Simulation summary

LuAlHF5 [I4mm]
functional: HSE06
remark: doubtful: the cell and its end members may not have kept one structure
formation energy referenced to the Fm-3m phases of LuAlF6 and LuAlH6: 3.754 meV atom⁻¹